Simulation summary

DFT-r2SCAN run on L12 Ir3Pa (1 1 0) finished: vacuum work function = 4.00 eV
r²SCAN+rVV10 run on Sn2AuCo (10-10) [No. 164], no spin finished: vacuum work function = 4.49 eV
r²SCAN+rVV10 run on Ta2CS (0001) [No. 194] finished: vacuum work function = 5.25 eV
r²SCAN+rVV10 run on AuPd3H2 (0 2 1) [No. 65] finished: vacuum work function = 5.50 eV
DFT-PBE run on NiBe2 [I4/mmm], (001) surface, no spin finished: vacuum work function = 3.64 eV
DFT-r2SCAN run on CaPtAl4Si2 [P4/mmm], (102) surface finished: vacuum work function = 4.18 eV
DFT-PBE run on BaIrP [P213], (210) surface finished: vacuum work function = 3.01 eV
r²SCAN+rVV10 run on SnHf2Sb3 (1 1 1) [No. 115] finished: vacuum work function = 4.44 eV
DFT-r2SCAN run on ReAl12 [Im-3], (211) surface finished: vacuum work function = 4.16 eV
DFT-r2SCAN run on Pd2LaNa (1 1 1) [No. 225] finished: vacuum work function = 2.94 eV
DFT-r2SCAN run on AuMo6S8 [R-3], (11-20) surface finished: vacuum work function = 5.42 eV
DFT-PBE run on MgBa2LiSi2 (0 0 1) [No. 115] finished: vacuum work function = 2.10 eV
DFT-PBE run on Cu2Ni2CsSe2 (0 1 0) [No. 65], no spin finished: vacuum work function = 1.20 eV
DFT-PBE run on CsCl-type RhMg (2 1 0) [No. 221] finished: vacuum work function = 3.92 eV
DFT-PBE run on La5Si3 [I4/mcm], (001) surface finished: vacuum work function = 3.13 eV
DFT-r2SCAN run on beta-V2N [P-31m], (10-10) surface finished: vacuum work function = 3.37 eV
DFT-r2SCAN run on Mo2N3 (0 1 1) [No. 12] finished: vacuum work function = 4.00 eV
DFT-PBE run on BiAuBa (1 1 0) [No. 216] finished: vacuum work function = 3.45 eV
DFT-PBE run on CePa2 [P6/mmm], (21-30) surface finished: vacuum work function = 3.35 eV
DFT-r2SCAN run on NiCuBa2N2 (0 0 1) [No. 14] finished: vacuum work function = 1.62 eV
r²SCAN+rVV10 run on LiSc2Ru [Fm-3m], (110) surface finished: vacuum work function = 3.77 eV
DFT-r2SCAN run on Ni2SrSi2 (0 0 1) [No. 139], no spin finished: vacuum work function = 1.43 eV
DFT-PBE run on Tl2La5 (0 0 1) [No. 139] finished: vacuum work function = 2.69 eV
DFT-r2SCAN run on BeNdSi (10-12) [No. 194] finished: vacuum work function = 3.46 eV
DFT-PBE run on marcasite-type RuSb2 [Pnnm], (110) surface finished: vacuum work function = 4.19 eV
r²SCAN+rVV10 run on LuHfPt2 [Pmmn], (001) surface finished: vacuum work function = 3.58 eV
DFT-r2SCAN run on Ru2PaCa (3 1 1) [No. 225] finished: vacuum work function = 2.79 eV
DFT-PBE run on PdRuY2 (1 1 1) [No. 225] finished: vacuum work function = 3.27 eV
DFT-PBE run on ReOs [Pmma], (100) surface finished: vacuum work function = 4.96 eV
DFT-r2SCAN run on Au2Pd9Mg10 (1 1 2) [No. 139] finished: vacuum work function = 4.20 eV
DFT-r2SCAN run on Ca2DySi3 [Pnma], (301) surface finished: vacuum work function = 2.17 eV
DFT-r2SCAN run on BiCe2N2 (1 0 1) [No. 139] finished: vacuum work function = 3.92 eV